Calculated properties

Crystal & Space group & Theory & Result \\
\hline
ZrSc2N2 & P-3m1, #164 & r2SCAN meta-GGA & phonon-limited resistivity at 300 K along the best direction in r2SCAN 15.82 μΩ cm; ratio of the highest to the lowest resistivity by direction in r2SCAN 5.60; phonon-limited resistivity at 77 K by Ziman's formula 1.51 μΩ cm; rise of the phonon-limited resistivity with temperature at 300 K in r2SCAN 0.450 % per K; Drude lifetime of the electrons at 300 K in r2SCAN 18.3 fs; plasma energy in r2SCAN 3.50 eV \\
Ca2Cu9Au & Pmmm & r2SCAN meta-GGA & phonon-limited resistivity at 300 K along the best direction in r2SCAN 4.90 μΩ cm; ratio of the highest to the lowest resistivity by direction in r2SCAN 1.77; phonon-limited resistivity at 77 K by Ziman's formula in r2SCAN 1.17 μΩ cm; rise of the phonon-limited resistivity with temperature at 300 K in r2SCAN 0.356 % per K; Drude lifetime of the electrons at 300 K in r2SCAN 18.6 fs; plasma energy in r2SCAN 6.23 eV \\